Simulation summary

| formula | space group | case | theory | E_surf [J/m²] |
|---|---|---|---|---|
| CrB | Cmcm | (010) surface, ending in Cr over B | r²SCAN | 2.91 |
| RhPdAgO₄ | Imma | (011) facet, top layer a half layer of Pd, then Ag | r²SCAN | 1.23 |
| In₂PdCa | Cmcm | (010) facet, top layer Ca, then 2 In | r²SCAN | 0.76 |
| PdRhP | Pnma | (101) facet, top layer Pd, then P | r²SCAN | 1.49 |
| BiNbO4 | P-1 | (010) surface, ending in 2 O over Bi | r²SCAN | 0.65 |
| Sc₅SiTe₄ | I4/m | (001) facet, top layer Sc₅SiTe₄, then Sc₅SiTe₄ | r²SCAN | 0.45 |
| CuYbSi | P6₃/mmc | (101̄2) facet, top layer CuSi, then 2 Yb | r²SCAN | 1.15 |
| Zn₃Tb | Pnma | (100) facet, top layer TbZn, then Zn | r²SCAN | 1.45 |
| Al₆C₃N₂ | R3̄m | (101̄1) facet, top layer Al, then N | r²SCAN | 1.54 |
| In₃ZnSr₄ | P4/mmm | (110) facet, top layer In3ZnSr4, then In3ZnSr4 | r²SCAN | 0.60 |
| Rh₂CoSe₄ | C2/m | (100) facet, top layer a half layer of Co, then 2 Se | r²SCAN | 0.52 |
| thortveitite-type Mn₂P₂O₇ | - | (111̄) facet, top layer a half layer of O, then a half layer of O and P | r²SCAN+U | 0.93 |
| ZrTe | P-6m2 | (11-20) surface, ending in half a plane of ZrTe over ZrTe | r²SCAN | 1.20 |
| BaAg2VS4 | I222 | (001) surface, ending in Ag over 2 S | r²SCAN | 0.33 |
| PdK₂Cl₄ | P4/mmm | (110) facet, top layer a half layer of K, then Cl | r²SCAN+rVV10 | 0.37 |
| NiFe | C2/m | (100) facet, top layer NiFe, then NiFe | r²SCAN | 2.21 |